Compound, Method, Remark, "d_TS(Mo-C), breaking bond [angstrom]", Magnitude of the TS imaginary frequency with the slab atoms held fixed [cm^-1], Bader charge on the adsorbate in the transition state (net) [e], Zero-point energy contribution to the forward activation barrier [eV]
reaction Mo(CH2CHCH2)(Cp)* → Mo(CH2CHCH2)* + (Cp)* on Mo(111), rev-vdW-DF2, DFT didn't follow the whole path, 2.33, 124, -0.90, -0.02